Computed values

[EAM (force field)] Ti₇W₅ (Cmmm): lowest zone-center optical phonon frequency (negative if imaginary) = 83.82 1/cm
[MGGAC] Al₃C₂NTi₆ (P6₃22), under biaxial strain of +0.75% in the (0001) plane: density of states N(E) averaged over approximately EF ± 0.4 eV = 0.375 states/eV per atom
[PBEsol] Al₂Hf₂Ni₃Zn (P3m1): E_form = -0.58 eV/atom
[EAM (force field)] CoFePd₂ (Pmmm) (remark: without LO-TO splitting): ω_max(Γ) = 252 1/cm
[r²SCAN] Y3PdMg2 (P4/mmm): E_form = -0.38 eV/atom
[HSE06] InPd₆V (P4/mmm), P = 2.5 GPa: volume per atom = 15.0 Å³ per atom
[PBEsol] Ge₇Si₄Sn₃ (R3m), ordered, space group R3m, 14% unlike pairs: E_form = 0.08 eV/atom
[PBEsol] LiY2RuO6 (C2/m), at 5 GPa: highest spin magnetic moment among all atomic sites = 1.905 μB
[PBEsol] CGe₆Si₆Ta (R3m): density of states N(E) averaged over approximately EF ± 0.4 eV = 0.278 states/eV per atom
[HSE06+D3(BJ)] C₁₆H₈N₂ (P1̄), P = 1 GPa: theoretical VBM–CBM gap = 2.00 eV
[LDA] PdCu2Te6 (P-31m), +1.5% biaxial strain in the (0001) plane, other dimensions held: density of states N(E) averaged over approximately EF ± 0.2 eV = 0.549 states/eV per atom
[r²SCAN] CoPtRu₅Ta₅ (Imm2): E_form = -0.37 eV/atom